Simulation summary

tetragonal CsLiZnF4 in P4/mmm, tetragonal, P = 4 GPa | HSE06@PBE | calculated VBM–CBM gap: 6.4 eV